Calculated properties

hybrid DFT (HSE06) gives substitutional Ag on the Ru site in RuCoCu$_{2}$ (space group P4/mmm, no. 123) (1 in 9) (remark: doubtful) a total magnetization of the cell of 30.2 Bohr magnetons. DSH predicts that RbSbS$_{2}$ (space group P$\bar{1}$, no. 2) has a calculated largest energy gap near the Fermi level of 3.282 eV and a calculated HOMO-LUMO energy gap ΔE$_{HL}$ of 3.282 eV. PET-OMAD-S (machine-learned potential) gives La5GaSe4 (space group I4/m) a ΔE$_{f}$ of -1.65 eV atom⁻¹. r2SCANh predicts that substitutional Hg on the Zn site in K$_{2}$ZnGe$_{2}$O$_{6}$ (space group C222$_{1}$, no. 20) (1 in 4) has a calculated largest energy gap near the Fermi level of 3.878 eV and a calculated HOMO-LUMO energy gap ΔE$_{HL}$ of 3.878 eV. DFT (PBEsol) gives TiTaNbRu$_{3}$ (space group P4mm, no. 99) a single-crystal elastic constant C33 of 341.2 GPa, a single-crystal elastic constant C44 of 87.55 GPa, a Poisson's ratio (Voigt–Reuss–Hill average) of 0.332, a polycrystalline longitudinal sound velocity of 5.656 km s⁻¹, a polycrystalline transverse sound velocity of 2.835 km s⁻¹ and a θ$_{D}$^el of 383.4 K. DFT (LDA) gives neutral Cu in an interstitial position in SnGe (space group P$\bar{6}$m2, no. 187) (36-atom cell, Ge-rich) (remark: doubtful: it includes the strain energy of another functional's geometry) a defect formation energy of 1.09 eV. DFT (r2SCAN) gives Li substituting for Mg in MgYSn2 (space group P4/mmm) (1 in 8) an electronic density of states near the Fermi level (within about 0.4 eV) of 0.449 states/eV per atom. SevenNet-0 (machine-learned potential) gives potassium dichloroiodate (KICl$_{2}$) (space group P6$_{3}$/mmc, no. 194) (remark: doubtful: it relaxed to a cell whose proportions differ from the given one's by over 8%) a frequency of the lowest Γ-point optical mode (negative values denote imaginary frequencies) of 13.85 cm⁻¹.